{"compound": "HfTa5Mo4(101)", "space_group": "P4/mmm", "system": "12.6 Å slab", "method": "r2SCAN", "average nearest-neighbor distance [Å]": 2.702, "vertical distance between the film's topmost and bottommost nuclei [Å]": 11.78, "closest atom–atom distance [Å]": 2.526}
{"compound": "ZrTiPt2Si2", "space_group": "R3m", "system": "(11-20) surface, 6.3 Å film", "method": "r2SCAN", "average nearest-neighbor distance [Å]": 2.486, "vertical distance between the film's topmost and bottommost nuclei [Å]": 4.541, "closest atom–atom distance [Å]": 2.400}
{"compound": "SrRhGa", "space_group": "P4/nmm", "system": "(101) surface, 7.5 Å film", "method": "r2SCAN", "average nearest-neighbor distance [Å]": 2.639, "vertical distance between the film's topmost and bottommost nuclei [Å]": 6.511, "closest atom–atom distance [Å]": 2.440}
{"compound": "W3GeSi5", "system": "(110)-oriented slab, ~9 Å thick, outermost Ge replaced by Sn", "method": "PBEsol", "average nearest-neighbor distance [Å]": 2.529, "vertical height h between the lowest and highest atoms [Å]": 8.224, "nearest-neighbour separation between a substitutional atom and the host film [Å]": 2.742}
{"compound": "MgSnSi2O6", "space_group": "R3", "system": "sheet, 3 layers", "method": "HSE06+D3", "average nearest-neighbor distance [Å]": 1.823, "vertical height h between the lowest and highest atoms [Å]": 17.20, "mean spacing of neighbouring layers [Å]": 6.809}
{"compound": "BaSrPtSi(11-20)", "space_group": "R3m", "system": "10.7 Å slab", "method": "r2SCAN", "average nearest-neighbor distance [Å]": 2.772, "vertical distance between the film's topmost and bottommost nuclei [Å]": 9.329, "closest atom–atom distance [Å]": 2.363}
{"compound": "CaInBr3", "system": "(010) film, about 14 Å thick, with Tl for the outermost In", "method": "PBEsol", "average nearest-neighbor distance [Å]": 2.901, "vertical height h between the lowest and highest atoms [Å]": 12.72, "nearest-neighbour separation between a substitutional atom and the host film [Å]": 3.033}
{"compound": "Ba3RhC3N3(0001)", "space_group": "P63/m", "system": "8.6 Å slab", "method": "r2SCAN", "average nearest-neighbor distance [Å]": 1.758, "vertical distance between the film's topmost and bottommost nuclei [Å]": 5.836, "closest atom–atom distance [Å]": 1.223}
{"compound": "CaPtAl(100)", "space_group": "P4/nmm", "system": "8.4 Å slab", "method": "r2SCAN", "average nearest-neighbor distance [Å]": 2.668, "vertical distance between the film's topmost and bottommost nuclei [Å]": 6.307, "closest atom–atom distance [Å]": 2.436}
{"compound": "monoclinic Cu2SiS3(010)", "system": "5.5 Å slab", "method": "PBEsol", "average nearest-neighbor distance [Å]": 2.164, "vertical distance between the film's topmost and bottommost nuclei [Å]": 4.183, "closest atom–atom distance [Å]": 2.099}
{"compound": "TiW4", "space_group": "I4/m", "system": "(101) surface, 8.6 Å film", "method": "r2SCAN", "average nearest-neighbor distance [Å]": 2.605, "vertical distance between the film's topmost and bottommost nuclei [Å]": 7.657, "closest atom–atom distance [Å]": 2.536}
{"compound": "Ti2Nb2In(110)", "space_group": "C2/m", "system": "12.7 Å slab", "method": "r2SCAN", "average nearest-neighbor distance [Å]": 2.719, "vertical distance between the film's topmost and bottommost nuclei [Å]": 11.52, "closest atom–atom distance [Å]": 2.586}
{"compound": "B1 YSe(001)", "system": "11.4 Å slab", "method": "r2SCAN", "average nearest-neighbor distance [Å]": 2.878, "vertical distance between the film's topmost and bottommost nuclei [Å]": 9.335, "closest atom–atom distance [Å]": 2.833}
{"compound": "CsCl-type LaTl(110)", "space_group": "Pm-3m", "system": "13.9 Å slab", "method": "r2SCAN", "average nearest-neighbor distance [Å]": 3.429, "vertical distance between the film's topmost and bottommost nuclei [Å]": 11.41, "closest atom–atom distance [Å]": 3.387}
{"compound": "Nb2Mo3", "space_group": "P4/mmm", "system": "(110) surface, 9.0 Å film", "method": "r2SCAN", "average nearest-neighbor distance [Å]": 2.697, "vertical distance between the film's topmost and bottommost nuclei [Å]": 6.733, "closest atom–atom distance [Å]": 2.604}
{"compound": "PuIn(110)", "space_group": "P4/mmm", "system": "11.0 Å slab", "method": "PBEsol", "average nearest-neighbor distance [Å]": 3.086, "vertical distance between the film's topmost and bottommost nuclei [Å]": 8.863, "closest atom–atom distance [Å]": 3.042}